{"compound": "amorphous InGaZnO4 of low density (5.53 g/cm³)", "system": "O atom (bonded to 2 Ga and 1 Zn; 3.18 Å from the defect) at interstitial H (charge +1; as a hydroxyl; nearest metals Ga at 2.4 Å, Ga at 2.6 Å, Zn at 2.6 Å, Zn at 2.9 Å and Ga at 3.0 Å)", "method": "r²SCAN", "remark": "such values missed their lab check; a learned potential made the glass", "¹⁷O QCC (C_Q) [MHz]": 5.47, "quadrupolar asymmetry parameter ηQ": 0.51}
{"compound": "hydroxylated (101) surface of α-cristobalite SiO2, 4.9 OH nm⁻², all single silanols", "system": "reaction O-SiMe2(NMe2)* → O-SiHMe2* + MeN=CH2 (β-hydride elimination; following O-H* + SiMe2(NMe2)2 → O-SiMe2(NMe2)* + HNMe2; the grafted Si is bonded to one O of the surface), 1.63 nm² cell", "method": "HSE06-D3(BJ)//r2SCAN+rVV10", "remark": "not checked against measurements", "overall reaction energy, products separated [eV]": 2.40, "E_rxn, adsorbed final state, no desorption [eV]": 2.13, "desorption energy of the volatile product [eV]": 0.27}